First-principles data

compound; case; functional; remark; share of the named motion in the band [%]
Si(100)-(2×1), with one H on each dimer atom; "band of the scissor of CH2 bonded to C and N (mixed with the antisymmetric deformation of CH3 bonded to C; antisymmetric deformation of CH3 bonded to N; 2 modes per cell) at the reacting site after the step Si-H* + Hf(NEtMe)4 → Si-Hf(NEtMe)3* + HNEtMe, 1.2 nm² cell"; r2SCAN+rVV10; the product may have lower forms; 46
β-Si₃N₄(0001) surface terminated with 6.0 NH₂ and 6.0 NH per nm²; "band of the twist of NH2 bonded to two Si (mixed with the Mo-N stretch of N bonded to Mo and Si; the higher in wavenumber of 2 such; one mode per cell) at the reacting site after the step N-H* + MoF6 → N-MoF5* + HF, supercell cross-section 1.5 nm²"; r2SCAN+rVV10; the product may have lower forms; 55
amorphous SiO₂ surface model (OH coverage = 4.1 nm⁻²); band of the twist of CH2 bonded to two C (one mode per cell) at the reacting site after the step O-H* + Si(nPr)Cl3 → O-Si(nPr)Cl2* + HCl, supercell cross-section 1.5 nm²; r2SCAN+rVV10; "one small patch, and a learned potential made the glass; the product may have lower forms"; 70
hydroxylated (001)-oriented monoclinic HfO₂ surface with 7.6 × 10¹⁴ bridging OH/cm²; "band of the bend of OH bonded to two Hf (mixed with the bend of OH bonded to three Hf; the 4th highest in wavenumber of 5 such; one mode per cell) at the reacting site after the step O-H* + HfCl4 → O-HfCl3* + HCl, supercell cross-section 1.1 nm²"; r2SCAN+rVV10; "the product may have lower forms; less sure, as it couples to atoms that were held"; 51
hydroxylated α-Al₂O₃(0001) with a bridging OH density of 15.3 nm⁻²; "band of the bend of OH bonded to two Al (mixed with the Mo-O stretch of O bonded to Al and Mo; the 2nd highest in wavenumber of 5 such; one mode per cell) at the reacting site after the step O-H* + MoCl5 → O-MoCl4* + HCl, supercell cross-section 1.4 nm²"; r2SCAN+rVV10; the product may have lower forms; 63